Calculated properties

* rhombohedral ZnInGaO4 (IGZO) (R3m), Zr_Zn defect, ordered model, q = +2, n_def = 1×10²⁰ cm⁻³, without phonon-carrier scattering: PBEsol (partly with r2SCAN force constants) + T-matrix and Boltzmann transport (remark: the same calculation in r2SCAN missed its lab check on dopants that give free carriers; the defect's scattering is probably a little low; the real, disordered material conducts heat much less well) average inverse relaxation time for phonon-defect scattering at 0.5 THz 0.016 ns⁻¹, average inverse relaxation time for phonon-defect scattering at 1.5 THz 1.9 ns⁻¹
* β-gallium sesquioxide (C2/m), Br_O defect, threefold-coordinated O site with two octahedral Ga neighbors, +1 charge state, free-carrier scattering neglected, defect concentration 1 × 10²⁰ cm⁻³: r2SCAN + T-matrix and Boltzmann transport (remark: this method missed its lab check on dopants that give free carriers; the defect's scattering is probably a little low) average inverse relaxation time for phonon-defect scattering at 1.5 THz 2.8 ns⁻¹, average inverse relaxation time for phonon-defect scattering at 2 THz 19 ns⁻¹, average inverse relaxation time for phonon-defect scattering at 3 THz 46 ns⁻¹, average inverse relaxation time for phonon-defect scattering at 4 THz 95 ns⁻¹, average inverse relaxation time for phonon-defect scattering at 6 THz 100 ns⁻¹
* beta-Si3N4 (P63/m), V on Si's site, charge +1, no free-carrier scattering, 1e20 defects/cm³: HSE06 (partly with r2SCAN force constants) + T-matrix and Boltzmann transport (remark: the same calculation in r2SCAN missed its lab check on dopants that give free carriers; the defect's scattering is probably a little low; this method makes the pure crystal's conductivity far too high) average inverse relaxation time for phonon-defect scattering at 2 THz 0.40 ns⁻¹, average inverse relaxation time for phonon-defect scattering at 3 THz 4.3 ns⁻¹, average inverse relaxation time for phonon-defect scattering at 4 THz 9.0 ns⁻¹, average inverse relaxation time for phonon-defect scattering at 6 THz 80 ns⁻¹, average inverse relaxation time for phonon-defect scattering at 8 THz 87 ns⁻¹, average inverse relaxation time for phonon-defect scattering at 12 THz 69 ns⁻¹
* 3C-carborundum (F-43m), P_i defect, q = +1, n_def = 1 × 10²⁰ cm⁻³, no scattering by free carriers: HSE06 (partly with r2SCAN force constants) + T-matrix and Boltzmann transport (remark: the same calculation in r2SCAN missed its lab check on dopants that give free carriers; the defect's scattering is probably a little low; from a small supercell, whose images affect the defect strongly) average inverse relaxation time for phonon-defect scattering at 2 THz 0.83 ns⁻¹, average inverse relaxation time for phonon-defect scattering at 3 THz 6.0 ns⁻¹, average inverse relaxation time for phonon-defect scattering at 4 THz 38 ns⁻¹, average inverse relaxation time for phonon-defect scattering at 6 THz 300 ns⁻¹, average inverse relaxation time for phonon-defect scattering at 8 THz 230 ns⁻¹, average inverse relaxation time for phonon-defect scattering at 12 THz 140 ns⁻¹
* wurtzite zinc monoxide (P63mc), Mn_Zn defect, neutral charge state, spin moment 5 μ_B, defect density 1×10²⁰ cm⁻³: PBEsol (partly with r2SCAN force constants) + T-matrix and Boltzmann transport (remark: the same calculation in r2SCAN missed its lab check; leaves out scattering by the defect's spin or reorientation; the longest shear waves are probably too slow) average inverse relaxation time for phonon-defect scattering at 0.5 THz 0.010 ns⁻¹, average inverse relaxation time for phonon-defect scattering at 1 THz 0.15 ns⁻¹